DFT results

## Ag2Au9Sb (space group P4/mmm)
r2SCAN results
interband imaginary permittivity ε″ at 3 eV: 9.0
interband imaginary permittivity ε″ at 5 eV: 5.0

## La4IrAsTe2 (space group P2/m)
r2SCAN+rVV10 results
average QTAIM charge of La: 1.57 e
average QTAIM charge of Ir: -1.99 e
average QTAIM charge of As: -1.72 e
average QTAIM charge of Te: -1.29 e

## Cs2PdIrO6 (space group P-3m1)
r2SCAN shifted to the HSE06 gap results
zero-frequency electronic refractive index: 2.28
electronic contribution to the dielectric constant: 5.20
real refractive index (589 nm): 2.79
optical anisotropy Δn in the long-wavelength limit: 0.607
double refraction for 589 nm light: 1.245
optical absorption edge at 1 μm⁻¹ (direct transitions only): 2.18 eV

## Ba4SrBi3O12 (space group Im-3m)
r2SCAN results
450 nm reflectance: 21 %
550 nm reflectance: 15 %
633 nm reflectance: 13 %
650 nm reflectance: 13 %

## chalcopyrite TlCuS2 (space group I-42d)
r2SCAN results
450 nm reflectance: 22 %
550 nm reflectance: 30 %
633 nm reflectance: 34 %
650 nm reflectance: 34 %

## ScTiP (space group P4/nmm)
r2SCAN results
site-projected magnetic moment of Sc: 0.13 Bohr magnetons
site-projected magnetic moment of Ti: 0.15 Bohr magnetons

## Eu2Sn3O8 (space group C2/m)
r2SCAN results
absolute local spin moment on Eu including SOC: 6.54 Bohr magnetons

## ZrRh2Zn (space group P4/mmm)
r2SCAN results
occupation n_4d per Zr atom: 3.0
DOS-weighted average of E − EF over occupied Zr 4d states: -3.55 eV
occupation n_4d per Rh atom: 8.5
DOS-weighted average of E − EF over occupied Rh 4d states: -3.08 eV
occupation n_3d per Zn atom: 9.9
DOS-weighted average of E − EF over occupied Zn 3d states: -7.54 eV